Computed values

Compound; Theory; Result
diamond NV⁻ (cap Si, back Si, ε = (0, 0, −1)%, [¹³C] = 1.15%, [²⁹Si] = 10%); VASP (HSE06) and PyCCE; "isotropic part of the ¹³C hyperfine tensor at C1 124 MHz; expected number of nuclear memories per defect 0.504; spin dephasing time T_2* 2.14 µs"
NV⁻ in 3C-SiC with back Sn at (0, 0, +1)% strain, 0.8% ¹³C and 2.4% ²⁹Si; our DFT code (PBE, 216 sites) and PyCCE; "isotropic part of the ¹³C hyperfine tensor at C1 74.3 MHz; expected number of nuclear memories per defect 0.331; spin dephasing time T_2* 1.23 µs; T_2 2.17 ms"
NV⁻ in 3C-SiC with side Ge at (−2, −2, 0)% strain, 2.4% ¹³C and 2% ²⁹Si; VASP (PBE) and PyCCE; "isotropic part of the ¹³C hyperfine tensor at C1 66.1 MHz; expected number of nuclear memories per defect 0.391; spin dephasing time T_2* 2.15 µs; T_2 1.40 ms"